Computed values

compound, symmetry, system, method, remark, result
CsSnH, Ama2, +0.75% shear strain between [010] and [100], PBEsol, -, strain energy Es 0.013 meV per atom; shear component of the stress tensor 0.017 GPa
Ca4ZnO5, I4, +1.8% shear strain between [001] and [110], vdW-DF-cx, -, strain energy Es 0.962 meV per atom; shear component of the stress tensor 1.323 GPa
Cu2O, Pn-3m, +3% biaxial strain in the (110) plane, PBEsol+U, -, strain energy Es 2.650 meV per atom; average in-plane stress (σxx + σyy)/2 (tensile > 0) 1.296 GPa
Ca2Mg2Au4AlGa, C222, -3% biaxial strain in the (010) plane, r2SCAN, -, strain energy Es 9.816 meV per atom; average in-plane stress (σxx + σyy)/2 (tensile > 0) -2.760 GPa
CrB-type YGe, -, -3.6% uniaxial strain along [100], HSE06, doubtful, strain energy Es 11.55 meV per atom
Mo2Ag2Cu, I4mm, +0.8% uniaxial strain along [001], EAM (force field), doubtful: it relaxed to a cell whose proportions differ from the given one's by over 8%, "strain energy Es 0.191 meV per atom; uniaxial stress (+ tensile, − compressive) 0.450 GPa"
Cd3Zn3SeTe5, P3m1, +1% uniaxial strain along [0001], PET-MAD-S 1.6+D3(BJ) (machine-learned potential), -, "strain energy Es 0.666 meV per atom; uniaxial stress (+ tensile, − compressive) 0.721 GPa"
pyrite-type palladium diselenide, -, "+2.25% biaxial strain in the (001) plane, other dimensions held", r2SCAN, -, strain energy Es 10.96 meV per atom; average in-plane stress (σxx + σyy)/2 (tensile > 0) 3.610 GPa
Li2TlPO4, I-42m, -1.5% uniaxial strain along [100], r2SCAN, -, "strain energy Es 0.360 meV per atom; uniaxial stress (+ tensile, − compressive) -0.612 GPa"
GaAl2N3, I4/mmm, +0.8% biaxial strain in the (001) plane, PBEsol, -, strain energy Es 1.474 meV per atom; average in-plane stress (σxx + σyy)/2 (tensile > 0) 3.440 GPa
CdHgZn2Se4, P3m1, +2.25% shear strain between [11-20] and [1-100], PET-OMAD-S (machine-learned potential), -, strain energy Es 0.708 meV per atom; shear component of the stress tensor 0.394 GPa
Ba3Hf2O7, I4/mmm, +1.5% biaxial strain in the (100) plane, PBEsol, -, strain energy Es 6.134 meV per atom; average in-plane stress (σxx + σyy)/2 (tensile > 0) 4.068 GPa
MgCdO2, R-3m, "+2.4% biaxial strain in the (0001) plane, other dimensions held", PBEsol+D3(BJ), -, strain energy Es 12.84 meV per atom; average in-plane stress (σxx + σyy)/2 (tensile > 0) 7.767 GPa
Ba4SeS2Te, Pmmm, +0.5% uniaxial strain along [001], N12, -, "strain energy Es 0.100 meV per atom; uniaxial stress (+ tensile, − compressive) 0.242 GPa"
Sn6STe5, P-3m1, -3% biaxial strain in the (10-10) plane, r2SCAN, -, strain energy Es 12.78 meV per atom; average in-plane stress (σxx + σyy)/2 (tensile > 0) -2.029 GPa
lanthanum indate, P63/mmc, -2% uniaxial strain along [11-20], PBEsol, -, "strain energy Es 2.661 meV per atom; uniaxial stress (+ tensile, − compressive) -2.752 GPa"
gold(I) chloride, I41/amd, +1.5% biaxial strain in the (001) plane, MACE-MPA-0 (machine-learned potential), -, strain energy Es 0.690 meV per atom; average in-plane stress (σxx + σyy)/2 (tensile > 0) 0.252 GPa
Ni2AuGa, P4/mmm, +1.2% biaxial strain in the (001) plane, PET-OMat-S (machine-learned potential), -, strain energy Es 2.046 meV per atom; average in-plane stress (σxx + σyy)/2 (tensile > 0) 2.036 GPa
SrHfO3, Cmcm, +3% biaxial strain in the (010) plane, optPBE-vdW, -, strain energy Es 21.55 meV per atom; average in-plane stress (σxx + σyy)/2 (tensile > 0) 8.355 GPa
wurtzite beryllium oxide, -, +2% biaxial strain in the (10-10) plane, LDA, -, strain energy Es 8.404 meV per atom; average in-plane stress (σxx + σyy)/2 (tensile > 0) 9.835 GPa
Sn3Ge4C, P3m1, +2% uniaxial strain along [0001], PET-OMAD-S (machine-learned potential), -, "strain energy Es 3.357 meV per atom; uniaxial stress (+ tensile, − compressive) 2.197 GPa"
ScGaAl2N4, Pmm2, +1.5% biaxial strain in the (001) plane, r2SCAN, -, strain energy Es 3.271 meV per atom; average in-plane stress (σxx + σyy)/2 (tensile > 0) 3.044 GPa
copper(III) fluoride, R-3c, +2.4% biaxial strain in the (10-10) plane, HSE06, doubtful, strain energy Es -141.7 meV per atom; average in-plane stress (σxx + σyy)/2 (tensile > 0) -0.671 GPa
chalcopyrite magnesium silicon phosphide, -, +1% uniaxial strain along [100], MS-PBEl, -, "strain energy Es 0.527 meV per atom; uniaxial stress (+ tensile, − compressive) 0.818 GPa"
silver gallium selenide, P-4m2, +0.8% uniaxial strain along [110], PBEsol, -, "strain energy Es 0.117 meV per atom; uniaxial stress (+ tensile, − compressive) 0.223 GPa"
AlPS4, I-4, +1.5% biaxial strain in the (001) plane, rSCAN, -, strain energy Es 0.643 meV per atom; average in-plane stress (σxx + σyy)/2 (tensile > 0) 0.347 GPa
Li2PbGeS3Se, Cm, -2% biaxial strain in the (010) plane, PET-MAD-S 1.6 (machine-learned potential), -, strain energy Es 4.189 meV per atom; average in-plane stress (σxx + σyy)/2 (tensile > 0) -1.549 GPa
Si, Ia-3, "+2.4% uniaxial strain along [111], other dimensions held", GFN1-xTB (tight binding), -, "strain energy Es 4.167 meV per atom; uniaxial stress (+ tensile, − compressive) 2.679 GPa"
low-pressure magnesium boron nitride, -, "+3% uniaxial strain along [1-100], other dimensions held", mBEEF, -, "strain energy Es 5.289 meV per atom; uniaxial stress (+ tensile, − compressive) 4.971 GPa"
half-Heusler TaRuSb, -, +1.2% uniaxial strain along [001], r2SCAN, -, "strain energy Es 1.699 meV per atom; uniaxial stress (+ tensile, − compressive) 2.357 GPa"
monoclinic cobalt diarsenide, -, +0.5% uniaxial strain along [010], PBEsol, -, "strain energy Es 0.386 meV per atom; uniaxial stress (+ tensile, − compressive) 1.640 GPa"
GaB2P3, P3m1, +0.8% biaxial strain in the (0001) plane, PBEsol, -, strain energy Es 1.336 meV per atom; average in-plane stress (σxx + σyy)/2 (tensile > 0) 2.002 GPa